Task: estimate the B3LYP-D4/C-PCM with no outer waters result for the water-solvated [Zn(C4H4O6)(H2O)5] complex (octahedral, singlet, ligand bound by 1 carboxyl O, protonated at alcohol O ×2; ligand, in any protonation state: L-tartrate).
Answer: internuclear distance between the most positively charged H and the O bonded to it 0.971 Å, ZPVE 564.7 kJ/mol and coordination number of Zn 6

Task: estimate the r2SCAN+rVV10 result for t-Hf0.5Zr0.5O2:Bi (P42/nmc) with 12.5% Bi on the cation sublattice and 3.12% charge-compensating V_O on the O sublattice (relaxed lattice parameters and positions (zero stress), one Hf14Zr14Bi4O62 SQS, no configurational averaging) (remark: this method missed its lab check; the tetragonal cell is distorted, and is tetragonal only on average).
Answer: energy difference from the polar Pca2_1 phase, E − E(Pca2_1) -12.1 meV per formula unit